Computed values

* Ga1 I1 Se3 Zn2 (space group #1): r2SCAN+rVV10 mean atomic volume 26 A^3/atom